Q: What does HSE06 on r2SCAN geometries give for an In atom (bonded to 6 O; 3.84 Å from the defect) at an O vacancy (charge 0; the missing O was bonded to 2 Ga and 3 Zn; nearest metals Zn at 1.7 Å, Ga at 1.7 Å, Ga at 2.3 Å, Zn at 2.4 Å and Zn at 2.5 Å) in a-InGaZnO₄ at a low density of 5.53 g/cm³ (remark: such values missed their lab check, which had only other elements; a learned potential made the glass)?
A: The ¹¹⁵In nuclear quadrupole coupling constant (C_Q) is -139 MHz.